Computed values

compound & space group & functional & calculated band gap [eV] & measured \\
\hline
ordered ZnTe0.5S0.5 & I-42d, #122 & G0W0 with spin-orbit coupling & 2.69 & ZnTe0.5S0.5 (alloy): band gap 2.36 eV \\